DFT results

Zr2Ag5B2 (space group P-3m1), spin-orbit: if heavy | phonons alone in r2SCAN, at 300 K | intrinsic (phonon-limited) resistivity ρe-ph at room temperature (r²SCAN plus SOC correction, if any) 16.53 μΩ cm | electron MFP at room temperature (r²SCAN, incl. SOC correction if any) 11.1 nm
ZrPd2Pt (space group P4/mmm), spin-orbit: if heavy | the Boltzmann equation for a metal (on r2SCAN's electron-phonon coupling, with PBEsol's spin-orbit correction) | intrinsic (phonon-limited) resistivity ρe-ph at room temperature (r²SCAN plus SOC correction, if any) 15.22 μΩ cm | ρph(300 K) along the best-conducting direction (r2SCAN, SOC-corrected where applicable) 14.84 μΩ cm | resistivity anisotropy ρ_max/ρ_min (r2SCAN, with any spin-orbit correction) 1.08 | electronic mean free path ℓ at room temperature 51.1 nm | Drude relaxation time at room temperature (r2SCAN, with any spin-orbit correction) 49.3 fs | line resistivity at 8 nm linewidth and 300 K (square cross-section, r2SCAN with any spin-orbit coupling correction) 40.5 μΩ cm
Ti2NbB6 (space group P6/mmm), spin-orbit: if heavy | phonons alone in r2SCAN, at 300 K | intrinsic (phonon-limited) resistivity ρe-ph at room temperature (r²SCAN plus SOC correction, if any) 5.55 μΩ cm | electron MFP at room temperature (r²SCAN, incl. SOC correction if any) 18.7 nm
HfSiTe (space group I4/mmm), spin-orbit: if heavy | the Boltzmann equation for a metal (on r2SCAN's electron-phonon coupling, with PBEsol's spin-orbit correction) | intrinsic (phonon-limited) resistivity ρe-ph at room temperature (r²SCAN plus SOC correction, if any) 27.13 μΩ cm | phonon-limited electrical resistivity at room temperature in the lowest-resistivity direction 18.36 μΩ cm | resistivity anisotropy ρ_max/ρ_min 33.04 | electron MFP at room temperature (r²SCAN, incl. SOC correction if any) 19.6 nm | Drude relaxation time at room temperature (r2SCAN, with any spin-orbit correction) 21.7 fs | line resistivity at 8 nm linewidth and 300 K (square cross-section, r2SCAN with any spin-orbit coupling correction) 44.2 μΩ cm
Zr3Zn4Al5 (space group Pmmm), spin-orbit: if heavy | phonons alone in r2SCAN, at 300 K | intrinsic (phonon-limited) resistivity ρe-ph at room temperature (r²SCAN plus SOC correction, if any) 8.96 μΩ cm | electron MFP at room temperature (r²SCAN, incl. SOC correction if any) 18.1 nm
YSnGe (space group Cmcm), spin-orbit: if heavy | the Boltzmann equation for a metal (on r2SCAN's electron-phonon coupling, with PBEsol's spin-orbit correction) | intrinsic (phonon-limited) resistivity ρe-ph at room temperature (r²SCAN plus SOC correction, if any) 19.53 μΩ cm | phonon-limited electrical resistivity at room temperature in the lowest-resistivity direction 12.31 μΩ cm | resistivity anisotropy ρ_max/ρ_min 4.52 | electron MFP at room temperature (r²SCAN, incl. SOC correction if any) 8.2 nm | Drude relaxation time at room temperature (r2SCAN, with any spin-orbit correction) 9.3 fs | line resistivity at 8 nm linewidth and 300 K (square cross-section, r2SCAN with any spin-orbit coupling correction) 22.9 μΩ cm
CoAl4Ge (space group I4/mcm), spin-orbit: if heavy | phonons alone in r2SCAN, at 300 K | intrinsic (phonon-limited) resistivity ρe-ph at room temperature (r²SCAN plus SOC correction, if any) 32.06 μΩ cm | electron MFP at room temperature (r²SCAN, incl. SOC correction if any) 5.2 nm
Nb2AlSiAs2 (space group P-4m2), spin-orbit: if heavy | phonons alone in r2SCAN, at 300 K | intrinsic (phonon-limited) resistivity ρe-ph at room temperature (r²SCAN plus SOC correction, if any) 30.92 μΩ cm | electron MFP at room temperature (r²SCAN, incl. SOC correction if any) 6.8 nm
AcInGa (space group P63mc), spin-orbit: if heavy | the Boltzmann equation for a metal (on r2SCAN's electron-phonon coupling, with PBEsol's spin-orbit correction) | intrinsic (phonon-limited) resistivity ρe-ph at room temperature (r²SCAN plus SOC correction, if any) 85.03 μΩ cm | ρph(300 K) along the best-conducting direction (r2SCAN, SOC-corrected where applicable) 72.33 μΩ cm | resistivity anisotropy ρ_max/ρ_min (r2SCAN, with any spin-orbit correction) 1.29 | electron MFP at room temperature (r²SCAN, incl. SOC correction if any) 3.0 nm | electron mean free time in the Drude model at room temperature 5.7 fs | line resistivity at 8 nm linewidth and 300 K (square cross-section, r2SCAN with any spin-orbit coupling correction) 90.0 μΩ cm
ordered ScGa0.5Al2.5 (space group I4/mmm), spin-orbit: if heavy | phonons alone in r2SCAN, at 300 K | intrinsic (phonon-limited) resistivity ρe-ph at room temperature (r²SCAN plus SOC correction, if any) 7.55 μΩ cm | electron MFP at room temperature (r²SCAN, incl. SOC correction if any) 19.6 nm
Zr2ZnSi2As2 (space group P-4m2), spin-orbit: if heavy | phonons alone in r2SCAN, at 300 K | intrinsic (phonon-limited) resistivity ρe-ph at room temperature (r²SCAN plus SOC correction, if any) 22.01 μΩ cm | electron MFP at room temperature (r²SCAN, incl. SOC correction if any) 15.7 nm
Sc5As2Te4 (space group P2/m), spin-orbit: if heavy | the Boltzmann equation for a metal (on r2SCAN's electron-phonon coupling, with PBEsol's spin-orbit correction) | intrinsic (phonon-limited) resistivity ρe-ph at room temperature (r²SCAN plus SOC correction, if any) 37.86 μΩ cm | phonon-limited electrical resistivity at room temperature in the lowest-resistivity direction 25.19 μΩ cm | resistivity anisotropy ρ_max/ρ_min 7.91 | electron MFP at room temperature (r²SCAN, incl. SOC correction if any) 11.2 nm | Drude relaxation time at room temperature (r2SCAN, with any spin-orbit correction) 25.9 fs | line resistivity at 8 nm linewidth and 300 K (square cross-section, r2SCAN with any spin-orbit coupling correction) 44.0 μΩ cm
LiNi2Be (space group Fm-3m), spin-orbit: if heavy | phonons alone in r2SCAN, at 300 K | intrinsic (phonon-limited) resistivity ρe-ph at room temperature (r²SCAN plus SOC correction, if any) 4.75 μΩ cm | electron MFP at room temperature (r²SCAN, incl. SOC correction if any) 22.5 nm
Zr2CN (space group P63/mmc), spin-orbit: if heavy | phonons alone in r2SCAN, at 300 K | intrinsic (phonon-limited) resistivity ρe-ph at room temperature (r²SCAN plus SOC correction, if any) 23.95 μΩ cm | electron MFP at room temperature (r²SCAN, incl. SOC correction if any) 12.4 nm
ZrSiSe (space group P4/nmm), spin-orbit: if heavy | phonons alone in r2SCAN, at 300 K | intrinsic (phonon-limited) resistivity ρe-ph at room temperature (r²SCAN plus SOC correction, if any) 19.85 μΩ cm | electron MFP at room temperature (r²SCAN, incl. SOC correction if any) 37.6 nm
Y3Se4 (space group Cmmm), spin-orbit: if heavy | phonons alone in r2SCAN, at 300 K | intrinsic (phonon-limited) resistivity ρe-ph at room temperature (r²SCAN plus SOC correction, if any) 29.55 μΩ cm | electron MFP at room temperature (r²SCAN, incl. SOC correction if any) 10.0 nm
LiZr3N4 (space group Pm-3m), spin-orbit: if heavy | phonons alone in r2SCAN, at 300 K | intrinsic (phonon-limited) resistivity ρe-ph at room temperature (r²SCAN plus SOC correction, if any) 20.80 μΩ cm | electron MFP at room temperature (r²SCAN, incl. SOC correction if any) 9.0 nm
NaCa2Ga2N2F (space group I4/mmm), spin-orbit: if heavy | phonons alone in r2SCAN, at 300 K | intrinsic (phonon-limited) resistivity ρe-ph at room temperature (r²SCAN plus SOC correction, if any) 16.68 μΩ cm | electron MFP at room temperature (r²SCAN, incl. SOC correction if any) 20.2 nm
Pt6SbAsTe2 (space group R3m), spin-orbit: if heavy | the Boltzmann equation for a metal (on r2SCAN's electron-phonon coupling, with PBEsol's spin-orbit correction) | intrinsic (phonon-limited) resistivity ρe-ph at room temperature (r²SCAN plus SOC correction, if any) 23.37 μΩ cm | ρph(300 K) along the best-conducting direction (r2SCAN, SOC-corrected where applicable) 16.59 μΩ cm | resistivity anisotropy ρ_max/ρ_min (r2SCAN, with any spin-orbit correction) 7.70 | electron MFP at room temperature (r²SCAN, incl. SOC correction if any) 7.9 nm | Drude relaxation time at room temperature (r2SCAN, with any spin-orbit correction) 12.2 fs | line resistivity at 8 nm linewidth and 300 K (square cross-section, r2SCAN with any spin-orbit coupling correction) 28.2 μΩ cm
YCu4Zn (space group P-6m2), spin-orbit: if heavy | phonons alone in r2SCAN, at 300 K | intrinsic (phonon-limited) resistivity ρe-ph at room temperature (r²SCAN plus SOC correction, if any) 16.64 μΩ cm | electron MFP at room temperature (r²SCAN, incl. SOC correction if any) 6.0 nm
Pt2AgCd (space group I4/mmm), spin-orbit: if heavy | the Boltzmann equation for a metal (on r2SCAN's electron-phonon coupling, with PBEsol's spin-orbit correction) | intrinsic (phonon-limited) resistivity ρe-ph at room temperature (r²SCAN plus SOC correction, if any) 5.78 μΩ cm | ρph(300 K) along the best-conducting direction (r2SCAN, SOC-corrected where applicable) 5.60 μΩ cm | resistivity anisotropy ρ_max/ρ_min (r2SCAN, with any spin-orbit correction) 1.10 | electron MFP at room temperature (r²SCAN, incl. SOC correction if any) 19.3 nm | electron mean free time in the Drude model at room temperature 20.0 fs | line resistivity at 8 nm linewidth and 300 K (square cross-section, r2SCAN with any spin-orbit coupling correction) 15.8 μΩ cm
CsHf3SnBi4 (space group P6/mmm), spin-orbit: if heavy | the Boltzmann equation for a metal (on r2SCAN's electron-phonon coupling, with PBEsol's spin-orbit correction) | intrinsic (phonon-limited) resistivity ρe-ph at room temperature (r²SCAN plus SOC correction, if any) 67.30 μΩ cm | phonon-limited electrical resistivity at room temperature in the lowest-resistivity direction 45.43 μΩ cm | resistivity anisotropy ρ_max/ρ_min 39.52 | electron MFP at room temperature (r²SCAN, incl. SOC correction if any) 4.3 nm | Drude relaxation time at room temperature (r2SCAN, with any spin-orbit correction) 8.7 fs | line resistivity at 8 nm linewidth and 300 K (square cross-section, r2SCAN with any spin-orbit coupling correction) 58.7 μΩ cm
Ti2GaB2 (space group P-6m2), spin-orbit: if heavy | phonons alone in r2SCAN, at 300 K | intrinsic (phonon-limited) resistivity ρe-ph at room temperature (r²SCAN plus SOC correction, if any) 17.91 μΩ cm | electron MFP at room temperature (r²SCAN, incl. SOC correction if any) 9.5 nm
NaSrCu2Sb2 (space group P-3m1), spin-orbit: if heavy | the Boltzmann equation for a metal (on r2SCAN's electron-phonon coupling, with PBEsol's spin-orbit correction) | intrinsic (phonon-limited) resistivity ρe-ph at room temperature (r²SCAN plus SOC correction, if any) 16.17 μΩ cm | phonon-limited electrical resistivity at room temperature in the lowest-resistivity direction 10.82 μΩ cm | resistivity anisotropy ρ_max/ρ_min 124.03 | electron MFP at room temperature (r²SCAN, incl. SOC correction if any) 19.3 nm | Drude relaxation time at room temperature (r2SCAN, with any spin-orbit correction) 23.1 fs | line resistivity at 8 nm linewidth and 300 K (square cross-section, r2SCAN with any spin-orbit coupling correction) 23.5 μΩ cm
Nb3Re4Al2 (space group I4/mmm), spin-orbit: if heavy | the Boltzmann equation for a metal (on r2SCAN's electron-phonon coupling, with PBEsol's spin-orbit correction) | intrinsic (phonon-limited) resistivity ρe-ph at room temperature (r²SCAN plus SOC correction, if any) 33.51 μΩ cm | ρph(300 K) along the best-conducting direction (r2SCAN, SOC-corrected where applicable) 25.35 μΩ cm | resistivity anisotropy ρ_max/ρ_min (r2SCAN, with any spin-orbit correction) 3.70 | electron MFP at room temperature (r²SCAN, incl. SOC correction if any) 6.8 nm | electron mean free time in the Drude model at room temperature 13.2 fs | line resistivity at 8 nm linewidth and 300 K (square cross-section, r2SCAN with any spin-orbit coupling correction) 40.8 μΩ cm
PdPtCd2 (space group P4/mmm), spin-orbit: if heavy | the Boltzmann equation for a metal (on r2SCAN's electron-phonon coupling, with PBEsol's spin-orbit correction) | intrinsic (phonon-limited) resistivity ρe-ph at room temperature (r²SCAN plus SOC correction, if any) 3.88 μΩ cm | ρph(300 K) along the best-conducting direction (r2SCAN, SOC-corrected where applicable) 2.81 μΩ cm | resistivity anisotropy ρ_max/ρ_min (r2SCAN, with any spin-orbit correction) 1.70 | electron MFP at room temperature (r²SCAN, incl. SOC correction if any) 33.1 nm | Drude relaxation time at room temperature (r2SCAN, with any spin-orbit correction) 27.1 fs | line resistivity at 8 nm linewidth and 300 K (square cross-section, r2SCAN with any spin-orbit coupling correction) 15.3 μΩ cm
Ag2F (space group R-3m), spin-orbit: if heavy | phonons alone in r2SCAN, at 300 K | intrinsic (phonon-limited) resistivity ρe-ph at room temperature (r²SCAN plus SOC correction, if any) 12.06 μΩ cm | electron MFP at room temperature (r²SCAN, incl. SOC correction if any) 20.4 nm
Cu4AlSi (space group Amm2), spin-orbit: if heavy | phonons alone in r2SCAN, at 300 K | intrinsic (phonon-limited) resistivity ρe-ph at room temperature (r²SCAN plus SOC correction, if any) 6.31 μΩ cm | electron MFP at room temperature (r²SCAN, incl. SOC correction if any) 25.7 nm
HfTiCuGa2Al3 (space group Pmm2), spin-orbit: if heavy | the Boltzmann equation for a metal (on r2SCAN's electron-phonon coupling, with PBEsol's spin-orbit correction) | intrinsic (phonon-limited) resistivity ρe-ph at room temperature (r²SCAN plus SOC correction, if any) 9.99 μΩ cm | ρph(300 K) along the best-conducting direction (r2SCAN, SOC-corrected where applicable) 7.58 μΩ cm | resistivity anisotropy ρ_max/ρ_min (r2SCAN, with any spin-orbit correction) 1.92 | electron MFP at room temperature (r²SCAN, incl. SOC correction if any) 16.0 nm | Drude relaxation time at room temperature (r2SCAN, with any spin-orbit correction) 20.1 fs | line resistivity at 8 nm linewidth and 300 K (square cross-section, r2SCAN with any spin-orbit coupling correction) 19.4 μΩ cm
MgTi4N4 (space group I4/mmm), spin-orbit: if heavy | phonons alone in r2SCAN, at 300 K | intrinsic (phonon-limited) resistivity ρe-ph at room temperature (r²SCAN plus SOC correction, if any) 27.29 μΩ cm | electron MFP at room temperature (r²SCAN, incl. SOC correction if any) 3.7 nm
La3Th2As5 (space group I4/mmm), spin-orbit: if heavy | the Boltzmann equation for a metal (on r2SCAN's electron-phonon coupling, with PBEsol's spin-orbit correction) | intrinsic (phonon-limited) resistivity ρe-ph at room temperature (r²SCAN plus SOC correction, if any) 23.01 μΩ cm | ρph(300 K) along the best-conducting direction (r2SCAN, SOC-corrected where applicable) 21.70 μΩ cm | resistivity anisotropy ρ_max/ρ_min (r2SCAN, with any spin-orbit correction) 1.21 | electron MFP at room temperature (r²SCAN, incl. SOC correction if any) 10.7 nm | electron mean free time in the Drude model at room temperature 15.7 fs | line resistivity at 8 nm linewidth and 300 K (square cross-section, r2SCAN with any spin-orbit coupling correction) 46.2 μΩ cm
Rh3Zn2Si (space group P-3m1), spin-orbit: if heavy | phonons alone in r2SCAN, at 300 K | intrinsic (phonon-limited) resistivity ρe-ph at room temperature (r²SCAN plus SOC correction, if any) 5.58 μΩ cm | electron MFP at room temperature (r²SCAN, incl. SOC correction if any) 37.4 nm